[PET-OMat-S (machine-learned potential)] HfTaC2 (P-4m2, no. 115), (100) in-plane biaxial strain of -1%: strain energy = 2.509 meV per atom, average in-plane stress (tensile positive) = -2.673 GPa
[PET-MAD-S 1.6 (machine-learned potential)] Si2GeO6 (C222), -2% biaxial strain in the (010) plane: strain energy = 6.313 meV per atom, average in-plane stress (tensile positive) = -3.555 GPa
[PET-MAD-S 1.6 (machine-learned potential)] Ga5AlSb6 (C222, no. 21), (001) in-plane biaxial strain of -4.5%: strain energy = 30.11 meV per atom, average in-plane stress (tensile positive) = -4.030 GPa
[GGA-PBEsol] PdNiSi (P-62m), +1.5% uniaxial strain along [0001] (remark: doubtful): strain energy = 0.770 meV per atom
[MACE-MPA-0 (machine-learned potential)] MgGeN2 (R3m, no. 160), (0001) in-plane biaxial strain of +1.5%, no out-of-plane cell relaxation: strain energy = 5.354 meV per atom, average in-plane stress (tensile positive) = 4.430 GPa
[PET-OMat-S (machine-learned potential)] TiVO4 (Cmmm, no. 65), (010) in-plane biaxial strain of +1%: strain energy = 3.394 meV per atom, average in-plane stress (tensile positive) = 5.030 GPa
[PET-OMAD-S+D3(BJ) (machine-learned potential)] TiAsCl (P3m1, no. 156), (0001) in-plane biaxial strain of -0.5%: strain energy = 0.108 meV per atom, average in-plane stress (tensile positive) = -0.180 GPa
[PET-OMat-S (machine-learned potential)] CoPdSi2 (P2_1, no. 4), (001) in-plane biaxial strain of -4.5%, no out-of-plane cell relaxation: strain energy = 74.39 meV per atom, average in-plane stress (tensile positive) = -23.70 GPa
[CHGNet 0.3.0 (machine-learned potential)] CoNi3Al4 (R-3m, no. 166), (0001) in-plane biaxial strain of -1.5%: strain energy = 4.205 meV per atom, average in-plane stress (tensile positive) = -3.769 GPa
[PET-MAD-S 1.6 (machine-learned potential)] ordered Sn0.25Si0.75 (Fmm2, no. 42), shear strain of +1.8% between the [100] and [001] directions: strain energy = 0.950 meV per atom, stress in shear = 0.652 GPa
[GGA-PBEsol] ordered Ge0.5Si0.5O2 (Cmmm, no. 65), uniaxial [100] strain of +1.5%, laterally clamped: strain energy = 2.975 meV per atom, longitudinal stress in uniaxial tension (+) or compression (−) = 7.887 GPa
[GGA-PBE] marcasite FeS2, (001) in-plane biaxial strain of +2%: strain energy = 10.72 meV per atom, average in-plane stress (tensile positive) = 6.263 GPa
[GFN1-xTB (tight binding)] rock salt AgI, (001) in-plane biaxial strain of -0.8%: strain energy = 1.270 meV per atom, average in-plane stress (tensile positive) = -0.917 GPa
[GGA-PBEsol] ε-Ag3Sn (Pmmn, no. 59), (010) in-plane biaxial strain of +4.5% (remark: doubtful): strain energy = 31.38 meV per atom
[SevenNet-l3i5+D3(BJ) (machine-learned potential)] ordered InSe0.5S0.5 (P-6m2, no. 187), (0001) in-plane biaxial strain of +1.6%: strain energy = 3.988 meV per atom, average in-plane stress (tensile positive) = 1.390 GPa
[GGA-PBE] Zr2TiSiO8 (I-4m2), -2% biaxial strain in the (001) plane: strain energy = 10.69 meV per atom, average in-plane stress (tensile positive) = -7.103 GPa
[MACE-MPA-0 (machine-learned potential)] α-Si3N4 (P31c, no. 159), (0001) in-plane biaxial strain of -0.75%: strain energy = 1.770 meV per atom, average in-plane stress (tensile positive) = -3.564 GPa
[PET-OMat-S (machine-learned potential)] 4H-Cu (P63/mmc), +1% uniaxial strain along [11-20]: strain energy = 0.470 meV per atom, longitudinal stress in uniaxial tension (+) or compression (−) = 1.244 GPa
[GGA-PBEsol] Pb3Ge3WO12 (R3, no. 146), (0001) in-plane biaxial strain of +2%: strain energy = 1.770 meV per atom, average in-plane stress (tensile positive) = 0.969 GPa
[PET-OMat-S (machine-learned potential)] RuCo5 (C2/m), -2% biaxial strain in the (100) plane: strain energy = 11.82 meV per atom, average in-plane stress (tensile positive) = -8.455 GPa
[EAM (force field)] B33 ZrNi, (001) in-plane biaxial strain of -2.4%, no out-of-plane cell relaxation (remark: doubtful: it relaxed to a cell whose proportions differ from the given one's by over 8%): strain energy = 17.52 meV per atom, average in-plane stress (tensile positive) = -7.840 GPa
[GGA-PBEsol] Cu2O (Pn-3m), +2.4% biaxial strain in the (110) plane, other dimensions held (remark: doubtful): strain energy = 10.72 meV per atom
[PET-OMat-S (machine-learned potential)] wurtzite CdO, (11-20) in-plane biaxial strain of -2%: strain energy = 3.422 meV per atom, average in-plane stress (tensile positive) = -1.481 GPa
[optB88-vdW] InTaAs2Cl2 (Pm, no. 6), (001) in-plane biaxial strain of +1.6%, no out-of-plane cell relaxation: strain energy = 2.310 meV per atom, average in-plane stress (tensile positive) = 0.781 GPa
[SCAN] PbSnSeTe (P4/mmm), +3% biaxial strain in the (001) plane: strain energy = 19.78 meV per atom, average in-plane stress (tensile positive) = 3.189 GPa
[GGA-PBEsol] Bi2SbAsSe3Te3, freestanding sheet, +1% equibiaxial in-plane strain: strain energy = 1.483 meV per atom, mean normal membrane stress (tension positive) = 0.793 N/m
[MACE-MPA-0 (machine-learned potential)] PtCu4 (Immm, no. 71), (001) in-plane biaxial strain of +2.4%, no out-of-plane cell relaxation: strain energy = 14.32 meV per atom, average in-plane stress (tensile positive) = 6.969 GPa
[SevenNet-0 (machine-learned potential)] TiTa (Cmmm, no. 65), (001) in-plane biaxial strain of +3%: strain energy = 6.203 meV per atom, average in-plane stress (tensile positive) = 2.160 GPa
[Tersoff (force field)] ordered Ge0.9Si0.1 (R3m, no. 160), (10-10) in-plane biaxial strain of +3%: strain energy = 20.96 meV per atom, average in-plane stress (tensile positive) = 4.759 GPa
[GGA-PBE] AgAu2N (P4/mmm, no. 123), (001) in-plane biaxial strain of -1% (remark: doubtful: it includes the strain energy of another functional's geometry): strain energy = 14.28 meV per atom
[r²SCAN+D3(BJ)] Te5Se7 (P1, no. 1), (001) in-plane biaxial strain of +2%: strain energy = 3.057 meV per atom, average in-plane stress (tensile positive) = 0.842 GPa
[GGA-PBEsol] SiCO4 (P2, no. 3), (010) in-plane biaxial strain of -2.4%: strain energy = 9.704 meV per atom, average in-plane stress (tensile positive) = -6.823 GPa